Simulation summary

compound	space group	functional	result
Ca2BiHfO6	R3, rhombohedral	DFT-r2SCAN	EFG tensor eigenvalue Vzz for Bi 6.09 ×10²¹ V/m²; ηQ(Bi) 0.00; abs(CQ) for Bi 62.1 MHz; highest ν_NQR(Bi) 10.4 MHz; EFG tensor eigenvalue Vzz for Hf 4.93 ×10²¹ V/m²; ηQ(Hf) 0.11
Zr6Ge2Si	P-62m, hexagonal	DFT-r2SCAN	EFG tensor eigenvalue Vzz for Ge 6.77 ×10²¹ V/m²; ηQ(Ge) 0.00; abs(CQ) for Ge 32.1 MHz; highest ν_NQR(Ge) 5.35 MHz; EFG tensor eigenvalue Vzz for Si -1.97 ×10²¹ V/m²; ηQ(Si) 0.00
ordered YAs0.2P0.8	Immm, orthorhombic	DFT-r2SCAN	EFG tensor eigenvalue Vzz for As -0.85 ×10²¹ V/m²; ηQ(As) 0.37; abs(CQ) for As 6.37 MHz; highest ν_NQR(As) 3.26 MHz
Y2CuGa12	P4/nbm	DFT-r2SCAN	EFG tensor eigenvalue Vzz for Y 1.40 ×10²¹ V/m²; ηQ(Y) 0.80; EFG tensor eigenvalue Vzz for Cu 1.61 ×10²¹ V/m²; ηQ(Cu) 0.00; abs(CQ) for Cu 8.59 MHz; highest ν_NQR(Cu) 4.29 MHz
MnFeZnGa	I-4m2, tetragonal	DFT-r2SCAN	EFG tensor eigenvalue Vzz for Mn 4.80 ×10²¹ V/m²; ηQ(Mn) 0.00; abs(CQ) for Mn 38.3 MHz; highest ν_NQR(Mn) 11.5 MHz; EFG tensor eigenvalue Vzz for Fe 1.40 ×10²¹ V/m²; ηQ(Fe) 0.00
LaMg2InSn	I4mm, tetragonal	DFT-r2SCAN	EFG tensor eigenvalue Vzz for Sn 10.5 ×10²¹ V/m²; ηQ(Sn) 0.00
PbSnS3	Pnma	r²SCAN+rVV10	EFG tensor eigenvalue Vzz for Pb 17.5 ×10²¹ V/m²; ηQ(Pb) 0.96; EFG tensor eigenvalue Vzz for Sn -5.07 ×10²¹ V/m²; ηQ(Sn) 0.57
brownmillerite Sr2Co2O5	Ima2, orthorhombic	r²SCAN+U	EFG tensor eigenvalue Vzz for Sr -4.97 ×10²¹ V/m²; ηQ(Sr) 0.37; abs(CQ) for Sr 36.6 MHz; highest ν_NQR(Sr) 6.04 MHz